Calculated properties

Calculations on Zr4AlN2 (Cmcm) with r²SCAN yield a net magnetic moment of 0.00 μB/atom.

Calculations on NpRhGa5 (P4/mmm) with r²SCAN yield a net magnetic moment of 0.00 μB/atom.

With r²SCAN, we obtain for zinc-blende InP a net magnetic moment of 0.00 μB/atom.

With r²SCAN+rVV10, we obtain for Pd1 S2 Se4 Ta2 (C2/m, monoclinic) a net magnetic moment of 0.00 μB/atom.

Calculations on Mg4 Se3 Te1 (R-3m, rhombohedral) with r²SCAN+rVV10 yield a net magnetic moment of 0.00 μB/atom.

With HSE06, we obtain for Cd1 O3 Zn2 (Cc, monoclinic) a net magnetic moment of 0.00 μB/atom.

With r²SCAN, we obtain for Mn3 Pt7 (Cmmm, orthorhombic) a net magnetic moment of 0.00 μB/atom.

Calculations on YZr5N6 (C2/m) with r²SCAN yield a net magnetic moment of 0.00 μB/atom.